Simulation summary

Task: estimate the r2SCAN meta-GGA result for an O atom (bonded to 2 In and 1 Ga; 3.94 Å from the defect) at an O vacancy (charge +2; the missing O was bonded to 4 In; nearest metals In at 2.2 Å, In at 2.4 Å, In at 2.7 Å, In at 2.8 Å and In at 3.5 Å) in amorphous In-Ga-Zn oxide (In:Ga:Zn = 10:1:1) (remark: such values missed their lab check; a learned potential made the glass).
Answer: NQCC C_Q for ¹⁷O 5.29 MHz and η (EFG) 0.35

Task: estimate the DFT (PBEsol) result for the type A step edge (close-packed, square-microfaceted) on the titanium-terminated (111) face of titanium nitride (TiN) (No. 225) (unreconstructed, one layer high, from the vicinal (112) surface with terraces 6.9 Å wide, lowest-energy edge termination in PBEsol at midway chemical potentials, whose least coordinated atom is N with 3 neighbours, with 1.3 more N atoms per period than the crystal and its terraces would have) (remark: such dipoles came out smaller than the few measured ones).
Answer: step-induced dipole moment μ per edge repeat (μ > 0 lowers the work function) 0.464 D

Task: estimate the r2SCAN + dilute-defect thermodynamics result for the point defect Si<sub>W</sub> in tungsten disilicide (WSi<sub>2</sub>) (No. 139) (remark: not checked against measurements; may not be converged with the cell's size).
Answer: apparent activation energy of defect formation at 300 °C in the perfectly stoichiometric compound 4.12 eV, apparent activation energy of defect formation at 300 °C for a 0.2 at.% Si excess 1.10 eV and apparent activation energy of defect formation at 300 °C for a 0.2 at.% W excess 9.35 eV

Task: estimate the r2SCAN-D4/SMD//B3LYP-D4 result for the oxidation of the Si–Si bond in the silicon cluster model Si(OH)<sub>3</sub>–SiH<sub>2</sub>OH by aqueous peracetic acid (3 further explicit waters, etchant at 1 mol/L, multistep oxidation) (remark: this method missed its lab check; a lower path may exist).
Answer: ΔG‡ at 25 °C (maximum rise in G from the reactants or any prior minimum) 68.7 kJ/mol and decadic logarithm of the Eyring–Polanyi rate per bond in s⁻¹ at 25 °C with etchant at 1 mol dm⁻³ 0.8

Q: What does PW6B95-D3(BJ) on a saddle from the learned potential OrbMol-v2 give for the gas-phase protolysis Ti(N(CH3)2)3Cp + HCl → Ti(N(CH3)2)3Cl + CpH (remark: not checked against measurements; DFT didn't confirm this saddle)?
A: The singlet TS electronic energy with respect to the isolated reactants is 93.2 kJ/mol.

Q: What does r2SCAN meta-GGA give for a Zn atom (bonded to 4 O; to 5 O without the defect; 2.39 Å from the defect) at an O vacancy with one H 2.2 Å away (charge -1; as H on metal; the missing O was bonded to 2 Ga and 1 Zn; the metals nearest to the vacant site are Ga at 1.4 Å, Ga at 1.6 Å, Zn at 2.4 Å, Ga at 2.7 Å and Zn at 3.1 Å) in amorphous Ga-Zn oxide (Ga:Zn = 5:1) (remark: such values missed their lab check; a learned potential made the glass; metals trap two of the electrons)?
A: The ⁶⁷Zn NQCC (C_Q) is 30.6 MHz and the η (EFG) is 0.15.

Q: What does PBEsol ΔSCF on r2SCAN+rVV10 geometries give for an N atom (in C6H18N3Sn; bonded to 2 C and Sn; accepting an H bond from O) of the adsorbed product of the step O-H* + Sn(NMe2)4 → O-Sn(NMe2)3* + HNMe2 on hydroxylated monoclinic HfO2(-111), with 2.3 terminal OH, 2.3 bridging OH and 2.3 H2O per nm² (coverage 0.76 per nm²) (remark: not checked against measurements; the product may have lower forms)?
A: The N 1s binding energy shift with respect to N bound to 2 C and one Sn in gas-phase TDMASn is -0.81 eV.

Task: estimate the rev-vdW-DF2 result for SiH2I2 adsorbed on Si-terminated TaSi2(10-12) precovered with 15.7 F per nm² (1.53 nm² cell) (remark: this method missed its lab check on clean surfaces; the surface itself rearranges; it may split as it lands; an adsorbed state may be short-lived; the layer has a lower arrangement that the search missed; the search may have missed a lower arrangement of the layer; may include a further rebuilding of the surface; it binds differently on the clean surface).
Answer: ΔE<sub>ads</sub> relative to the clean surface (positive = weaker adsorption) 0.65 eV

Task: estimate the r2SCAN meta-GGA result for As-site S at the As-core Frank partial dislocation of vacancy character in gallium arsenide (GaAs) (No. 216) (Burgers vector 1/3⟨111⟩, line along ⟨110⟩, fault plane (111), lowest core structure found, one defect per 16.0 Å of line) (remark: this method missed its lab check in Si; the clean core has a lower form, which was corrected for; includes the potential of a charged line, which depends on the cell).
Answer: dislocation binding energy for a Fermi level 0.09 eV above the valence band maximum, positive if attractive 0.84 eV and dislocation binding energy for a Fermi level 0.85 eV above the valence band maximum, positive if attractive 1.21 eV

Q: What does DFT (PBEsol) give for the point defect K<sub>i</sub> in α-quartz germanium dioxide (No. 152) (in the lowest form on its migration path) (remark: not checked against measurements)?
A: The defect relaxation volume in charge state +1 at E<sub>F</sub> = E<sub>VBM</sub> is 33.1 Å³ and the relaxation volume at charge +1, Fermi level at the bottom of the conduction band is 38.1 Å³.

Task: estimate the r2SCAN with half a core hole result for an O atom (neighbours Zn at 2.00 Å (which has 4 O), Zn at 2.01 Å (4 O), Zn at 2.05 Å (4 O), Zn at 2.06 Å (4 O); 2.86 Å from the defect) at an O vacancy (charge +2; the missing O was bonded to 1 Ga and 3 Zn; nearest metals Zn at 2.2 Å, Zn at 2.4 Å, Zn at 2.8 Å, Ga at 2.9 Å and Ga at 3.1 Å) in amorphous Ga-Zn mixed oxide with a molar Ga-to-Zn ratio of 1:5 (1 eV broadening, energy scale calibrated to ZnO's measured peak) (remark: such values missed their lab check; a learned potential made the glass; includes a lasting rearrangement of the glass).
Answer: oxygen K-edge XAS onset (0.25 Mb cross-section threshold) 531.29 eV, normalized first moment of the O K-edge XAS spectrum over 528–548 eV 538.53 eV, location of the 1st of 3 maxima in the O K-edge absorption cross-section 535.6 eV, energy position of oxygen K-edge XANES peak 2 of 3 537.8 eV and oxygen K-edge NEXAFS peak position (3rd peak out of 3) 542.6 eV

Q: What does LAK on r2SCAN geometries give for an In atom (bonded to 5 O at 2.07 to 2.21 Å) in amorphous In-Zn mixed oxide with a molar In-to-Zn ratio of 5:1 (defect-free, quenched sample 7) (remark: such values missed their lab check, which had only other elements; a learned potential made the glass)?
A: The ¹¹⁵In NQCC (C_Q) is 196 MHz.

Q: What does r2SCAN+rVV10 with HSE06 band edges give for the point defect Ar<sub>i</sub> in rock salt lead selenide (No. 225) (remark: a lower state may be missing; this method missed its lab check)?
A: The only thermodynamically stable charge state is 0.00 e.

Task: estimate the rev-vdW-DF2 result for Ru(PhEt)(chd) adsorbed on Ru(10-15) precovered with 5.9 NH per nm² (1.69 nm² cell, PhEt: ethylbenzene, chd: 1,3-cyclohexadiene) (remark: this method missed its lab check on clean surfaces; a bond is so stretched that an adsorbate may be little more than its pieces; the layer rearranges into a higher form than its reference, and a lower one may exist; an adsorbate's ring lies on the surface, and has nearly left its metal; it may split as it lands; an adsorbed state may be short-lived; the search may have missed a lower arrangement of the layer).
Answer: ΔE<sub>ads</sub> relative to the clean surface (positive = weaker adsorption) 2.62 eV

Q: What does LAK on r2SCAN geometries give for an In atom (bonded to 5 O; 3.31 Å from the defect) at an O vacancy (charge +2; the missing O was bonded to 4 In; nearest metals In at 2.3 Å, In at 2.4 Å, In at 2.4 Å, Zn at 2.8 Å and In at 3.3 Å) in amorphous In-Ga-Zn oxide (In:Ga:Zn = 1:1:2) (remark: such values missed their lab check, which had only other elements; a learned potential made the glass; includes a lasting rearrangement of the glass)?
A: The ¹¹⁵In NQCC (C_Q) is -163 MHz.

Q: What does r2SCAN meta-GGA give for an O atom (bonded to 4 In and 1 Zn; 3.71 Å from the defect) at interstitial H (charge -1; as a hydroxyl; nearest metals In at 2.6 Å, In at 2.8 Å, In at 2.8 Å, In at 2.8 Å and In at 3.2 Å) in amorphous In-Zn mixed oxide with a molar In-to-Zn ratio of 2:1 (remark: such values missed their lab check; a learned potential made the glass; it may ionize in a larger cell; metals trap two of the electrons, and in HSE06 such forms are almost never as stable as charge +1; includes a lasting rearrangement of the glass)?
A: The NQCC C_Q for ¹⁷O is 1.72 MHz and the η (EFG) is 0.79.